Computed values

kesterite Ag₂ZnGeS₄ / DFT (r2SCAN) / bandgap pressure coefficient αP 40.9 meV/GPa / theoretical volume deformation potential of the band gap aV -2.69 eV / theoretical volume deformation potential of the minimum direct band gap -2.69 eV / B 65.9 GPa
cubic La₁₂Ni₆P in Im3̄ / DFT (r2SCAN) / average Bader volume of La 28.3 Å^3 / average Bader volume of Ni 22.4 Å^3 / average Bader volume of P 39.5 Å^3
rhombohedral Sc₄Ru₂PdGa in R3̄m / DFT (r2SCAN) / ρλ figure of merit along the worst transport axis 21.0 ×10⁻¹⁶ Ω m²
cubic Rb₂CaMnF₆ in Fm3̄m / r²SCAN+U / ΘCW -0.75 K
rhombohedral NaTlIBr in R3m / r²SCAN+rVV10 / effective mass of electrons 0.69 m₀
monoclinic Na₃ScU₂Te₆ in C2/m / r²SCAN+rVV10 shifted to the HSE06 gap / static refractive index n(0) 2.89 / ε_inf 8.34 / refractive index at a wavelength of 589 nm 2.24 / long-wavelength Δn 0.597 / Δn(589 nm) 0.808 / lowest photon energy with direct absorption coefficient α_dir ≥ 1 μm⁻¹ 1.17 eV
La2Ni4AgGe3 in P-4m2 / DFT (r2SCAN) / La 5d PDOS per atom integrated over occupied states 2.3 / mean energy of the filled lanthanum 5d states measured from the Fermi level -2.69 eV / La 4f PDOS per atom integrated over occupied states 0.2 / mean energy of the filled lanthanum 4f states measured from the Fermi level -1.82 eV / Ni 3d PDOS per atom integrated over occupied states 8.9 / mean energy of the filled nickel 3d states measured from the Fermi level -1.77 eV
rhombohedral Y₈BTe₄S₃ in R3̄m / r²SCAN+rVV10 / partial DOS of Y 4d states at EF per eV and Y atom 0.48 / partial DOS of B 2p states at EF per eV and B atom 0.090 / partial DOS of Te 5s states at EF per eV and Te atom 0.004 / partial DOS of Te 5p states at EF per eV and Te atom 0.067 / partial DOS of S 3p states at EF per eV and S atom 0.041
orthorhombic Ir₃Zn₂Si in Cmmm / DFT (r2SCAN) / partial DOS of Ir 5d states at EF per eV and Ir atom 0.22 / partial DOS of Zn 3d states at EF per eV and Zn atom 0.011 / partial DOS of Si 3p states at EF per eV and Si atom 0.089
Sr2Au3P in Fmmm / DFT (r2SCAN) (remark: metallic, and in good metals electrons carry most of the heat) / Pugh's ratio B/G 2.65 / compressional wave velocity 3.26 km s⁻¹ / transverse speed of sound 1.63 km s⁻¹ / average sound velocity 1.83 km s⁻¹ / T_Debye 188 K / κL,min 0.43 W/m-K
triclinic KEu(SO₄)₂ in P1̄ / DFT (r2SCAN) / K 3p PDOS per atom integrated over occupied states 6.0 / band center ε_3p − E_VBM of occupied K states -10.91 eV / Eu 5d PDOS per atom integrated over occupied states 1.1 / band center ε_5d − E_VBM of occupied Eu states -4.28 eV / Eu 4f PDOS per atom integrated over occupied states 6.2 / band center ε_4f − E_VBM of occupied Eu states -0.93 eV
rhombohedral Cu₃MgCr₈Se₁₆ in R3m / DFT (r2SCAN) / bulk modulus K 77 GPa